{"compound": "orthorhombic CsLi₄AlAs₂S", "space_group": "Ibam", "method": "r2SCAN+rVV10", "shear modulus G [GPa]": 26, "E-modulus [GPa]": 60}
{"compound": "orthorhombic PdSbO₄", "space_group": "Cmmm", "method": "r2SCAN meta-GGA", "shear modulus G [GPa]": 65, "E-modulus [GPa]": 176}
{"compound": "orthorhombic Be₉C₃N₂", "space_group": "Immm", "method": "r2SCAN meta-GGA", "volume per atom [Å^3/atom]": 7.1}
{"compound": "KInSe2", "space_group": "I4/mcm", "system": "(110) surface", "method": "band alignment in G0W0 (on r2SCAN's bands)", "remark": "about 2.3 eV more on a face of like energy", "E_vac − E_VBM at the G0W0 level [eV]": 4.74, "E_vac − E_CBM (G0W0, most stable face) [eV]": 1.55}
{"compound": "raspite (PbWO₄)", "system": "(100) surface plane", "method": "r2SCAN meta-GGA", "E_ads(H₂O) [eV]": -0.66}
{"compound": "LiNiSb", "space_group": "F-43m", "method": "r2SCAN+rVV10", "E_form [eV/atom]": -0.35}
{"compound": "triclinic AlSeF₇", "space_group": "P-1", "method": "rev-vdW-DF2", "D_calc [g cm⁻³]": 3.00, "energy above the convex hull of competing phases [meV per atom]": 23}
{"compound": "α-GaO(OH)", "space_group": "Pnma", "method": "r2SCAN meta-GGA", "electron DOS mass [m₀]": 0.31, "m*_DOS,h [m₀]": 9.49, "closest approach in energy of the next band to the lowest conduction band in the vicinity of the CBM [eV]": 2.18, "lightest principal electron mass [m₀]": 0.30, "m*e along the heaviest axis [m₀]": 0.34, "abs(Ec↑ − Ec↓) [eV]": 0.00}
{"compound": "tetragonal NbMo₇", "space_group": "P4/mmm", "system": "(113) surface plane", "method": "r2SCAN meta-GGA", "workfunction [eV]": 4.25}
{"compound": "triclinic Cd₂₃PtSe₂₄", "space_group": "P-1", "system": "(10-1) surface plane", "method": "r2SCAN meta-GGA", "surface energy σ [J/m^2]": 0.35}
{"compound": "orthorhombic Ca₂MgIr₂", "space_group": "Immm", "method": "r2SCAN meta-GGA", "E_form [eV/atom]": -0.43}
{"compound": "orthorhombic CsLu₂CuTeSe₃", "space_group": "Cmcm", "method": "an optimally tuned hybrid (PBE-based)", "tuned fraction of short-range exact exchange [%]": 36.2, "quadratic spread of the Wannier function used to tune the functional [Å²]": 2.69}
{"compound": "rhombohedral HgPdF₆", "space_group": "R-3", "method": "r2SCAN+rVV10", "D_calc [g cm⁻³]": 6.54, "energy above the convex hull of competing phases [meV per atom]": -40, "cohesive energy (E_coh) [eV/atom]": 2.88}
{"compound": "orthorhombic Al₂W₃N₆", "space_group": "Cmcm", "system": "(001) surface plane", "method": "r2SCAN meta-GGA", "workfunction [eV]": 4.09}
{"compound": "monoclinic Fe₂Al₂Ge", "space_group": "C2/m", "method": "r2SCAN meta-GGA", "E_form [eV/atom]": -0.08}
{"compound": "trigonal MgGa₂N₂", "space_group": "P3m1", "method": "HSE06 hybrid DFT", "calculated bandgap [eV]": 2.11}
{"compound": "trigonal HgW₁₈S₃₅", "space_group": "P3m1", "method": "vdW-DF3-opt2", "volume per atom [Å^3/atom]": 17.9}
{"compound": "monoclinic Cs₅BiO₄", "space_group": "C2/m", "method": "r2SCAN+rVV10", "net magnetization [μB per atom]": 0.00}
{"compound": "tetragonal Li₅NiCu₂Sn₃", "space_group": "I-4m2", "system": "(103) surface plane", "method": "r2SCAN meta-GGA", "remark": "on the second side of (103), next to Li and Ni", "dissociative chemisorption energy of H₂ with fragments on neighbouring sites at the r²SCAN level [eV]": -0.69}
{"compound": "orthorhombic Rh₂Au₃Zn₃", "space_group": "Pmma", "method": "r2SCAN meta-GGA", "net magnetization [μB per atom]": 0.00}
{"compound": "rhombohedral Sb₂TeSe₂", "space_group": "R-3m", "method": "HSE06 hybrid DFT", "calculated minimum direct band gap [eV]": 0.76}
{"compound": "Bi3Al3Mo2Se13", "space_group": "P312", "method": "HSE06+D3", "net magnetization [μB per atom]": 0.00}
{"compound": "orthorhombic CaYSiO₃N", "space_group": "Pnma", "method": "r2SCAN meta-GGA", "volume per atom [Å^3/atom]": 14.1}
{"compound": "monoclinic NaLi₂NbSi₄O₁₂", "space_group": "P2₁", "system": "(001) surface plane", "method": "r2SCAN meta-GGA", "adsorption energy of H₂O calculated with this run's functional [eV]": -0.49}